We ran r2SCAN meta-GGA on LaTiSbO6 (space group P312) and found that its depth of the electron polaron state below the conduction band minimum is 1.24 eV, its energy gain on self-trapping of an excess electron is 0.33 eV and its E_CBM − E_level for an electron self-trapped on titanium is 1.24 eV. When K₂ZrGe₂O₇ (space group C2/c, No. 15) is calculated with r2SCAN meta-GGA, the depth of the electron polaron state below the conduction band minimum is 2.96 eV and the energy gain on self-trapping of an excess electron is 0.70 eV. When Ba2Ta2O7 (space group Cmcm) is calculated with r2SCAN meta-GGA, the depth of the electron polaron state below the conduction band minimum is 0.88 eV, the energy gain on self-trapping of an excess electron is 0.26 eV and the E_CBM − E_level for an electron self-trapped on tantalum is 0.88 eV. When Ba₂SrTeO₆ (space group R3̄, No. 148) is calculated with r2SCAN meta-GGA, the depth of the electron polaron state below the conduction band minimum is 2.34 eV, the energy gain on self-trapping of an excess electron is 0.79 eV and the self-trapping energy EST of an electron polaron on a metal or metalloid atom is 0.79 eV. We ran r2SCAN meta-GGA on brannerite-type magnesium metavanadate and found that its depth of the electron polaron state below the conduction band minimum is 1.15 eV, its energy gain on self-trapping of an excess electron is 0.42 eV and its self-trapping energy EST of an electron polaron on a metal or metalloid atom is 0.42 eV. When HfGe₂O₆ (space group C2/c, No. 15) is calculated with r2SCAN meta-GGA, the depth of the electron polaron state below the conduction band minimum is 2.49 eV, the energy gain on self-trapping of an excess electron is 0.24 eV and the self-trapping energy EST of an electron polaron on a metal or metalloid atom is 0.24 eV. We ran r2SCAN meta-GGA on YTa(AsO₄)₂(SeO₄) (space group Cc, No. 9) and found that its depth of the electron polaron state below the conduction band minimum is 3.87 eV and its energy gain on self-trapping of an excess electron is 1.80 eV. We ran r2SCAN meta-GGA on Na₂W₂O₇ (disodium ditungstate) (space group Cmc2₁, No. 36) and found that its depth of the electron polaron state below the conduction band minimum is 1.27 eV and its energy gain on self-trapping of an excess electron is 0.32 eV. When Ba2TiSi2O8 (space group P4bm) is calculated with r2SCAN meta-GGA, the depth of the electron polaron state below the conduction band minimum is 2.46 eV, the energy gain on self-trapping of an excess electron is 1.18 eV and the self-trapping energy EST of an electron polaron on a metal or metalloid atom is 1.18 eV. We ran r2SCAN meta-GGA on SnV4O12 (space group C2) and found that its depth of the electron polaron state below the conduction band minimum is 1.19 eV, its energy gain on self-trapping of an excess electron is 0.46 eV and its E_CBM − E_level for an electron self-trapped on vanadium is 1.19 eV. We ran r2SCAN meta-GGA on Sc₂Ti₂O₇ (space group C2/m, No. 12) and found that its depth of the electron polaron state below the conduction band minimum is 1.32 eV and its energy gain on self-trapping of an excess electron is 0.56 eV. When geikielite (magnesium titanium trioxide) (space group R3̄, No. 148) is calculated with r2SCAN meta-GGA, the depth of the electron polaron state below the conduction band minimum is 1.65 eV, the energy gain on self-trapping of an excess electron is 0.68 eV and the self-trapping energy EST of an electron polaron on a metal or metalloid atom is 0.68 eV. We ran r2SCAN meta-GGA on TbWO4Br (space group P-1) and found that its depth of the electron polaron state below the conduction band minimum is 2.08 eV and its energy gain on self-trapping of an excess electron is 0.77 eV. When PbTiO4 (space group I41md) is calculated with r2SCAN meta-GGA, the depth of the electron polaron state below the conduction band minimum is 0.87 eV, the energy gain on self-trapping of an excess electron is 0.02 eV and the self-trapping energy EST of an electron polaron on a metal or metalloid atom is 0.02 eV. We ran r2SCAN meta-GGA on TiSn2O6 (space group P42/mnm) and found that its depth of the electron polaron state below the conduction band minimum is 0.77 eV and its energy gain on self-trapping of an excess electron is 0.16 eV. We ran r2SCAN meta-GGA on BiTaO₄ (bismuth orthotantalate) (space group Pnna, No. 52) and found that its depth of the electron polaron state below the conduction band minimum is 1.53 eV, its energy gain on self-trapping of an excess electron is 0.37 eV and its E_CBM − E_level for an electron self-trapped on tantalum is 0.00 eV.